The reaction Si-O + NH3 → Si-NH2 + H-O of one molecule with one Si-O bond in amorphous organosilicate dielectric (SiCOH) with a CH2 bridge fraction of 0.25 (model composition Si32C16O48H32) (unreacted molecule next to one representative bond, d(Si–O) = 1.64 Å, ∠Si–O–Si = 131°, attacked Si bound to 2 O + 2 C, leaving O to 2 Si) was studied in r2SCAN+rVV10 (remark: the glass is a bond-switching model), where its Bader charge on the attacked Si atom equals 3.03 e, its Bader charge of the leaving oxygen equals -1.64 e, its q_Bader(N of the molecule) equals -1.22 e and its transferred-H Bader charge equals 0.38 e.
Within scalar-relativistic r2SCAN, the Cl + As system (two neutral atoms in free space) (lowest state found, positive when the dipole vector (− to +) points toward As) is found to have a dipole moment at a separation of 0.2 Å of -0.50 D, a dipole moment at a separation of 0.25 Å of -1.58 D, a dipole moment at a separation of 0.3 Å of -3.34 D, a dipole moment at a separation of 0.35 Å of -4.21 D, a dipole moment at a separation of 0.4 Å of -3.44 D and a dipole moment at a separation of 0.45 Å of -1.92 D.
Within hybrid DFT (HSE06), interstitial oxygen near the interface between amorphous HfO2 and the underlying amorphous InGaZnO4 (amorphous InGaZnO4 layer, 1.4 Å away from interface 1, bonded to 1 oxygen when the charge is +2, and to 1 gallium and 3 zinc when it is -2) (remark: one site in one model; includes a wider rearrangement of the stack; the defect moves or rebonds away from this site; not converged with the cell's size; this method missed its lab check; includes rebonding) is found to have a 1D configuration coordinate offset ΔQ, charge states +2/0 of 36.0 amu^½ Å.
A hydrogen interstitial defect in hafnium oxide (HfO2) in Pca21 (charge 0, spin 1/2, about C1 symmetry, nucleus: Hf with 7 O at 2.08 to 2.25 Å and 1 H at 2.54 Å, 2.54 Å from the atom with the most spin) was studied in hybrid DFT (HSE06) (remark: hardly checked against measurements for such a metal; this charge is never the stable one; the electron may be partly the host's own; the orbital term is left out, and may be large; the isotropic part lacks core polarization), where its ¹⁷⁷Hf HFC principal value A_ii (lowest in magnitude) equals 1.41 MHz, its hafnium-177 hyperfine interaction tensor eigenvalue with the middle absolute value equals 2.62 MHz and its principal component of A(¹⁷⁷Hf) with the largest absolute value equals 30.8 MHz.
A Ga atom (bonded to 4 O; 3.84 Å from the defect) at an O vacancy (charge 0; the missing O was bonded to 3 Ga; nearest metals Ga at 1.3 Å, Ga at 1.8 Å, Ga at 1.9 Å, Ga at 3.2 Å and Ga at 3.4 Å) in amorphous Ga2O3 was studied in HSE06 on r2SCAN geometries (remark: such values missed their lab check; a learned potential made the glass; includes a lasting rearrangement of the glass), where its ⁷¹Ga C_Q equals -9.1 MHz.
Within optB88-vdW//rev-vdW-DF2, the elementary step SiClN(CH3)2* + * → SiN(CH3)2* + Cl* on C54-TiSi2(111) with Si termination (remark: not checked against measurements) is found to have an energy change of the surface reaction, each species adsorbed on its own of 0.41 eV.
the dissociation of adsorbed AlH(CH3)Cl into adsorbed Al(CH3)Cl and H on the Al/Sc-terminated Al3Sc(111) surface was studied in r2SCAN+rVV10//rev-vdW-DF2 (remark: this method puts whole depositions too far uphill), where its energy change of the surface reaction, each species adsorbed on its own equals -0.44 eV.
Within DFT (PBEsol), indium at the silicon position in 3C-silicon carbide in F-43m (in the q = -1 charge state) (remark: from a small supercell, whose images affect the defect strongly) is found to have an on-site IFC of In (isotropic) of 19.5 eV/Å².
Within r2SCAN ΔSCF, the complex formed by a substitutional gallium atom and a substitutional indium atom in diamond cubic silicon in Fd-3m (charge 0, atom: Si with 3 Si at 2.32 to 2.36 Å and 1 In at 2.51 Å, 2.5 Å from the defect) (remark: such values missed their lab check; one k-point can split like atoms by about 0.3 eV; the frozen core may make Si's shifts 10 to 20% too large) is found to have a Si 2p XPS chemical shift relative to the defect-free host of -0.41 eV, an initial-state component of the silicon 2p XPS chemical shift, referenced to the defect-free host of -0.32 eV and a ΔE_B(Si 2p) due to final-state effects (vs. the pristine host) of -0.09 eV.
The reaction N-H* + HfCl4 → N-HfCl3* + HCl at a full inhibitor layer of HCOOH (bound by HCOOH + NH2* → CHO2* + NH3; 4.3 per nm²), less one molecule per cell, on a-Si3N4 surface bearing 4.3 NH2 groups and 4.3 NH groups per nm² (1.16 nm² supercell, gas pressure 10 Pa) was studied in transition-state theory on rev-vdW-DF2//r2SCAN+rVV10 (remark: not checked against measurements; its edge-sharing tetrahedra may be unusually reactive; one patch of a glass that a learned potential made; the slab has a lower form; with estimated vibrations), where its log10 of the site-normalised net rate (s⁻¹) at 150 °C, parallel reactions not considered equals -5.1, its log10 of the site-normalised net rate (s⁻¹) at 250 °C, parallel reactions not considered equals -2.4 and its log10 of the site-normalised net rate (s⁻¹) at 350 °C, parallel reactions not considered equals -2.0.
Within r2SCAN-D4//PBE0-D3(BJ), the gas-phase reaction SiH(NMe2)3 + H2O → Si(NMe2)3(OH) + H2 is found to have a heat of reaction at 298 K (ΔH, negative if exothermic) of -108.7 kJ/mol.
Within detailed balance with unit sticking on r2SCAN+rVV10//rev-vdW-DF2, cyclo[CH2CH2CH2CH2CH2CH2CH2CH2] adsorbed on Si-terminated PtSi(011) (axes b < a < c) (remark: the same calculation in rev-vdW-DF2 missed its lab check on binding energies) is found to have a log10 of the thermal desorption rate constant k_des in s⁻¹ at 200 °C of 9.9, a log10 of the thermal desorption rate constant k_des in s⁻¹ at 300 °C of 11.0 and a log10 of the thermal desorption rate constant k_des in s⁻¹ at 400 °C of 11.7.
One Kr atom in amorphous SiO2 of low density (at one cell's bottleneck, in a ring of 8 Si and 8 O atoms, centred 2.72 Å from the nearest atom of the undisturbed glass, closest contact Kr to O 2.95 Å, at the transition state) was studied in r2SCAN+rVV10 (remark: the glass is a bond-switching model), where its Bader topological charge of Kr equals 0.01 e, its displacement of the most displaced atom of the amorphous host equals 0.23 Å and its strain energy of the glass network equals 0.11 eV.
the ion-pair process e⁻ + MnCl(CO)3 → [MnCl(CO)2]⁻ + [CO]⁺ + e⁻ (gas phase) was studied in B2GP-PLYP-D3(BJ)//ωB97X-D3(BJ) (remark: not checked against measurements; the double hybrid and the other functionals disagree; a ground state's spin is unsure), where its 0 K thermochemical threshold energy equals 14.28 eV.
Within HSE06-D3(BJ)//r2SCAN+rVV10, the reaction Cd* + 2 F* → Cd vacancy + CdF2(g) at a top Cd atom (originally bonded to 7 F) on CdF2(111) slab (1.50 nm² slab cell) (remark: not checked against measurements) is found to have a ΔE_des of the etch product of 4.23 eV.
Within transition-state theory on rev-vdW-DF2//r2SCAN+rVV10, the reaction [S]* + Mo(CO)6 → [S]Mo(CO)5* + CO at a full inhibitor layer of benzenethiol (bound by PhSH → C6H5* + S* + ½ H2; 2.0 per nm²) on bare molybdenum(110) (1.54 nm² supercell, gas pressure 10 Pa) (remark: not checked against measurements; with estimated vibrations) is found to have an activation energy from the local Arrhenius slope for gaseous product desorption at 250 °C of 1.45 eV and a log10(k_des/s⁻¹) of the gaseous product at 250 °C of 5.0.
Within ωB97X-D3(BJ), gaseous WO2Cl⁺ (singlet, cation of: chlorodioxotungsten) is found to have a vibrational zero-point energy of 0.219 eV.
the gas-phase dissociative electron attachment e⁻ + BH2(NHMe) → BH2⁻ + NHMe was studied in B2GP-PLYP-D3(BJ)//ωB97X-D3(BJ) (remark: not checked against measurements; a ground state's spin is unsure), where its 0 K thermochemical threshold energy equals 5.65 eV.
one antimony atom on an unsupported 1T-phase ZrS2 monolayer with one sulfur vacancy on the upper side was studied in r2SCAN+rVV10 (remark: this method missed its lab check; may not be converged), where its −ΔE_ads at the most stable site, relative to the free atom equals 2.94 eV, its energy at the penetration transition state, referenced to the free atom equals 0.92 eV, its E_f at the lowest-energy site (μ_Sb = bulk Sb) equals -0.15 eV, its E_TS for penetration vs. bulk Sb equals 3.71 eV, its energy of the most strongly bound site measured from the adatom state on the pristine sheet equals -2.55 eV and its relative energy of the pass-through transition state (zero: adatom on pristine sheet) equals 1.31 eV.
Shear displacement of 1/3[-12-10] across the (10-10) slip plane in zinc oxide (ZnO) in P63mc (slip between atomic layers 1.86 Å apart, 2% in-plane biaxial compression) was studied in DFT (r2SCAN), where its modulus of the Burgers vector for this slip equals 3.171 Å.
A surface Rh atom (bonded to 9 Rh, and to Si and Br of the adsorbate; 0.2 Å above the adsorbate-free surface's top heavy atom) beside reacted SiBr4 (split into BrSi (on Rh) and 3 × Br (on Rh)) on clean (111) surface of rhodium (surface concentration Γ = 1.01 nm⁻²) was studied in r2SCAN ΔSCF on r2SCAN+rVV10 geometries (remark: its lab check passed, but had no case like this; other products may be lower), where its binding energy of the Rh 3d5/2 photoemission line (zero at the Fermi level, calibrated using one measured line) equals 306.96 eV, its Rh 3d5/2 CLS relative to the substrate component equals -0.26 eV, its Rh 3d5/2 CLS in the initial-state approximation, relative to the substrate peak equals -0.41 eV and its Rh 3d5/2 final-state shift vs. the substrate line equals 0.15 eV.
the gas-phase ion-pair formation e⁻ + Co(CO)2(NO)(NCMe) → Co(CO)(NO)(NCMe)⁻ + CO⁺ + e⁻ (NCMe: acetonitrile) was studied in r2SCAN-D4//ωB97X-D3(BJ) (remark: not checked against measurements), where its 0 K thermochemical threshold energy equals 14.64 eV.
an isolated pair of neutral Sr and Pd atoms (lowest electronic state found, relative to the separate atoms) was studied in scalar-relativistic Hartree-Fock (remark: not checked against measurements), where its potential energy of interaction with the atoms 1.3 Å apart equals 49.03 eV, its potential energy of interaction with the atoms 1.4 Å apart equals 31.33 eV, its potential energy of interaction with the atoms 1.5 Å apart equals 19.92 eV, its potential energy of interaction with the atoms 1.6 Å apart equals 12.57 eV, its potential energy of interaction with the atoms 1.8 Å apart equals 4.865 eV and its potential energy of interaction with the atoms 2 Å apart equals 1.724 eV.
Within ωB97M-V//PBE0-D3(BJ), the gas-phase reaction SbH2(vinyl) → SbH + C2H4 (remark: not checked against measurements; the products need a change of spin) is found to have an enthalpy of activation, ΔH‡, at T = 298 K for one step of 148.6 kJ/mol, a Gibbs free energy of activation at 298 K and 1 bar (one step) of 150 kJ/mol, a Gibbs free energy of activation at 500 K and 1 bar (one step) of 150 kJ/mol and a Gibbs free energy of activation at 700 K and 1 bar (one step) of 151 kJ/mol.
A hydrogen interstitial defect in rhodium aluminide (RhAl) in Pm-3m was studied in DFT (PBEsol) (remark: not checked against measurements), where its relative formation energy of H (most stable site = 0) under extreme Rh-rich conditions, at which a native defect forms at no energy cost equals 0.86 eV, its relative formation energy of H (most stable site = 0) under extreme Al-rich conditions, at which a native defect forms at no energy cost equals 0.72 eV and its relative formation energy of H (most stable site = 0) at chemical potentials midway between the two limits equals 0.00 eV.
Within optB88-vdW//rev-vdW-DF2, CH2CC on the Si-terminated (111) surface of CoSi2 (remark: the same calculation in rev-vdW-DF2 missed its lab check) is found to have a formation energy with CH4(g) and H2(g) as reference states of 4.44 eV.
Within r2SCAN + T-matrix and Boltzmann transport, a substitutional nickel atom in cubic diamond (carbon) (defect conc. 1E20/cm3, q = -1, 3 unpaired e⁻, excl. free-carrier scattering) (remark: this method missed its lab check on dopants that give free carriers; leaves out scattering by the defect's spin or reorientation) is found to have a κ_L (300 K, boundary MFP 20 nm) of 63.1 W/m-K, a κ_L (300 K, boundary MFP 100 nm) of 171 W/m-K and a κ_L (300 K, boundary MFP 1000 nm) of 329 W/m-K.
tantalum (Ta) in Im-3m (shear plane (112), shear direction [11-1], remaining stresses zero) was studied in DFT (r2SCAN), where its deformation energy (1.4% strain in shear) equals 0.6 meV atom⁻¹, its deformation energy (3.5% strain in shear) equals 4.0 meV atom⁻¹, its deformation energy (7% strain in shear) equals 16.3 meV atom⁻¹, its deformation energy (8.8% strain in shear) equals 25.0 meV atom⁻¹, its deformation energy (9.6% strain in shear) equals 29.7 meV atom⁻¹ and its deformation energy (10.5% strain in shear) equals 34.4 meV atom⁻¹.
Within LAK on r2SCAN geometries, an O atom (bonded to 1 In, 1 Ga and 2 Zn at 1.93 to 2.26 Å) in a-InGaZnO4 obtained at a quenching rate of 3 K ps⁻¹ (melt-quench model no. 2, without defects) (remark: such values missed their lab check; a learned potential made the glass) is found to have a ¹⁷O C_Q of 1.55 MHz.
Within scalar-relativistic r2SCAN, the Xe + Ta system (two neutral atoms in free space) (unrestricted formalism, lowest electronic state obtained) is found to have a N_α − N_β at R = 2.8 Å of 5, a N_α − N_β at R = 3 Å of 3, a N_α − N_β at R = 3.25 Å of 3 and a N_α − N_β at R = 3.5 Å of 3.
Within rev-vdW-DF2, SiO* → O* + Si* on Al-terminated θ-CuAl2(001) (remark: not checked against measurements) is found to have an energy change of the surface reaction, each species adsorbed on its own of -1.23 eV.
One NH3 molecule in a-C:H with 36 at.% H (modeled as C96H54) (energetically preferred site in one glass model, centered 2.67 Å from the nearest atom of the unperturbed network, closest approach H–H at 2.36 Å, guest at rest) was studied in r2SCAN+rVV10 (remark: the glass is a bond-switching model; for the intact gas, which may also react with the glass), where its highest harmonic vibrational wavenumber of the guest in the rigid glass equals 3540 cm^-1, its 2nd highest harmonic frequency of the guest (host atoms fixed) equals 3540 cm^-1, its 3rd highest guest harmonic frequency in the frozen-host approximation equals 3410 cm^-1, its 4th highest harmonic vibrational wavenumber of the guest in the rigid glass equals 1630 cm^-1, its 5th highest harmonic vibrational wavenumber of the guest in the rigid glass equals 1630 cm^-1 and its 6th highest harmonic vibrational wavenumber of the guest in the rigid glass equals 1020 cm^-1.